According to r²SCAN+rVV10, the polar Pca2₁ phase of Hf₀.₅Zr₀.₅O₂ with 12.5 cat.% Sc and 12.5 cat.% Ta (stress-free, one SQS (Hf₁₂Zr₁₂Sc₄Ta₄O₆₄), homogeneous switching, polar layers become spacers and spacers become polar) (remark: not checked against measurements) has an energy of the polarization-reversed state with respect to the starting state, for a fixed dopant arrangement of 1.2 meV per formula unit and a ferroelectric polarization P_s along c, half of the total reversal 2P_s of 54.3 μC/cm².
At the LDA level, the polar Pca2₁ phase of ZrO₂ with 12.5 cat.% La and 12.5 cat.% Ta (stress-free, one SQS (Zr₂₄La₄Ta₄O₆₄), homogeneous switching, polar layers become spacers and spacers become polar) (remark: not checked against measurements; the polar phase is strongly distorted) shows an energy of the polarization-reversed state with respect to the starting state, for a fixed dopant arrangement of -8.9 meV per formula unit and a ferroelectric polarization P_s along c, half of the total reversal 2P_s of 48.3 μC/cm².
At the PBEsol level, orthorhombic Pca2_1 Hf₀.₅Zr₀.₅O₂ with Y and Sc on 6.25% and 6.25% of the cation sites and compensating V_O on 3.12% of the O sites (cell relaxed to zero stress, single Hf₁₄Zr₁₄Y₂Sc₂O₆₂ SQS, all units switched together via the tetragonal structure) (remark: not checked against measurements; the polar phase is strongly distorted) shows an energy of the polarization-reversed state with respect to the starting state, for a fixed dopant arrangement of 13.3 meV per formula unit and a ferroelectric polarization P_s along c, half of the total reversal 2P_s of 36.9 μC/cm².
At the PBEsol level, polar orthorhombic (Pca2_1) Hf₀.₅Zr₀.₅O₂, Ge on 6.25% of cation sites, uncompensated O vacancies on 1.56% of O sites (stress-free, one SQS (Hf₁₅Zr₁₅Ge₂O₆₃), homogeneous switching, polar layers become spacers and spacers become polar) (remark: not checked against measurements) shows an energy of the polarization-reversed state with respect to the starting state, for a fixed dopant arrangement of 18.6 meV per formula unit and a ferroelectric polarization P_s along c, half of the total reversal 2P_s of 45.9 μC/cm².
At the r²SCAN level, polar orthorhombic (Pca21) HfO2 with Sr on 3.12% of the cation sites and compensating vacancies on 1.56% of the O sites (stress-free, one quasi-random Hf31SrO63 cell, uniform polarization reversal with the polar and spacer layers swapping roles) (remark: not checked against measurements) shows an energy of the polarization-reversed state with respect to the starting state, for a fixed dopant arrangement of 19.9 meV per formula unit and a ferroelectric polarization P_s along c, half of the total reversal 2P_s of 47.5 μC/cm².
According to r²SCAN+rVV10, Pca2₁ HfO₂ with 12.5% Sc on cation sites and 6.25% F on anion sites (stress-free, one SQS (Hf₂₈Sc₄O₆₀F₄), homogeneous switching, polar layers become spacers and spacers become polar) (remark: not checked against measurements) has an energy of the polarization-reversed state with respect to the starting state, for a fixed dopant arrangement of 57.3 meV per formula unit and a ferroelectric polarization P_s along c, half of the total reversal 2P_s of 50.2 μC/cm².
According to LDA, polar orthorhombic (Pca21) HfO₂ with Sr on 3.12% of the cation sites and compensating vacancies on 1.56% of the O sites (0% biaxially strained (111) film, disorder represented by a single Hf₃₁SrO₆₃ SQS, concerted polarization flip, polar and spacer layers exchanging roles) (remark: not checked against measurements) has an energy of the polarization-reversed state with respect to the starting state, for a fixed dopant arrangement of 23.7 meV per formula unit and a ferroelectric polarization P_s along c, half of the total reversal 2P_s of 52.6 μC/cm².
At the PBEsol level, Hf₀.₂₅Zr₀.₇₅O₂, polar orthorhombic Pca21 structure, O sublattice 6.25% vacant with no charge compensation (stress-free, one SQS (Zr₂₄Hf₈O₆₀), homogeneous switching, polar layers become spacers and spacers become polar) (remark: not checked against measurements; an electronic state is unsure) shows an energy of the polarization-reversed state with respect to the starting state, for a fixed dopant arrangement of 16.2 meV per formula unit.